At the HSE06 at r2SCAN's lattice level, a pair made of an O interstitial and a Zr substitutional on Y in cubic yttrium oxide (charge state -1, C1 symmetry) shows an O–Zr bond length at the defect of 2.049 Å.